Calculated properties

According to DFT-HSE06, O-site Cl in La3GaO6 in No. 36 (at (0, 0.45, 0.7), Wyckoff 4a) has a transition level above valence band (+1/-1) of 4.25 eV and a transition level below conduction band (+1/-1) of 1.23 eV.

According to DFT-HSE06, O-site Cl in 2H-YCuO2 in No. 194 has a transition level above valence band (+1/0) of 2.63 eV, a transition level below conduction band (+1/0) of 1.31 eV, a transition level above valence band (0/-1) of 2.84 eV and a transition level below conduction band (0/-1) of 1.10 eV.

At the r2SCAN+rVV10 with HSE06 band edges level, Sn on In's site in ZnIn2Te3Se in P1 (site 1a at 0.24 0.76 0.48) shows a transition level above valence band (+1/0) of 1.06 eV, a transition level below conduction band (+1/0) of 0.58 eV, a transition level above valence band (0/-1) of 1.22 eV and a transition level below conduction band (0/-1) of 0.42 eV.

According to DFT-r2SCAN, the (10-14) face of MgTiN2 in No. 166 (terminated by MgTiN2 over MgTiN2) has a surface energy of 1.20 J/m2.

According to DFT-r2SCAN, the (100) face of alpha-sodium monouranate (terminated by O over O and Na) has a surface energy of 0.60 J/m2.

At the DFT-r2SCAN level, the (111) face of ScNi4Sn in No. 216 (terminated by a half-occupied layer of Sn over 3 Ni) shows a work function of 4.69 eV.

At the r2SCAN+rVV10 with HSE06 band edges level, Si-site B in silicon diselenide in No. 14 (4e site (0.36, 0.2, 0.36)) shows a zero phonon line (electron capture at charge 0) of 2.16 eV, a relaxation energy (electron capture at charge 0) of 0.46 eV, a mean phonon energy (electron capture at charge 0) of 38 meV, a lower bound on the Huang Rhys factor (electron capture at charge 0) of 12.3, a classical barrier to nonradiative capture (electron capture at charge 0) of 1.54 eV and an emission peak if radiative (electron capture at charge 0) of 1.69 eV.

At the DFT-HSE06 level, an O interstitial in scheelite-type lanthanum arsenate shows a transition level above valence band (+2/+1) of 1.15 eV, a transition level below conduction band (+2/+1) of 5.12 eV, a transition level above valence band (+1/0) of 1.42 eV, a transition level below conduction band (+1/0) of 4.86 eV, a transition level above valence band (0/-2) of 3.29 eV and a transition level below conduction band (0/-2) of 2.99 eV.

According to r2SCAN+rVV10, the (11-20) surface of Mg4CdTe5 in P3m1 (ending in Mg4CdTe5 over Mg4CdTe5) has an outer atoms move out from slab middle (Mg) of -0.54 Å and an outer atoms move out from slab middle (Cd) of -0.54 Å.

According to DFT-r2SCAN, the (101) face of Os2Al3 in No. 139 (terminated by Al over Al and Os) has a work function of 3.96 eV.

According to r2SCAN+rVV10, Sb2PoSe2 in No. 160 has a layer strain when freed of -0.6 %, a layer spacing in the crystal of 9.81 Å and a shortest contact between layers of 3.71 Å.

At the DFT-r2SCAN level, CaTb5Al3 in P63/mcm shows a nearest neighbours (Tb–Al) of 3.01 Å, a nearest neighbours (Ca–Ca) of 3.34 Å and a nearest neighbours (Tb–Tb) of 3.34 Å.

At the DFT-r2SCAN level, the (100) face of HoSe2 in No. 129 (terminated by a half-occupied layer of HoSe2 over HoSe2) shows a tensile surface stress averaged over directions of 0.9 N/m.

At the r2SCAN with HSE06 band edges level, Be-site Ga in RbBe2P3O10 in No. 15 shows a zero phonon line (hole capture at charge -1) of 4.73 eV, a relaxation energy (hole capture at charge -1) of 1.73 eV, a mean phonon energy (hole capture at charge -1) of 63 meV, a classical barrier to nonradiative capture (hole capture at charge -1) of 1.30 eV, an emission peak if radiative (hole capture at charge -1) of 3.00 eV and an emission width at 300 K (hole capture at charge -1) of 0.85 eV.

According to DFT-r2SCAN, the (110) face of Ti4TaN4 in No. 87 (terminated by TiN over TiN and Ta) has an outer atoms move out from slab middle (N) of -0.02 Å and an outer atoms move out from slab middle (Ti) of -0.21 Å.

At the DFT-r2SCAN level, the (11-1) face of Sr5Mn2N6 in No. 15 (terminated by Sr (out of SrN) over N (out of SrN) and Sr) shows a moment within spheres of topmost atoms (Mn) of 1.09 μB.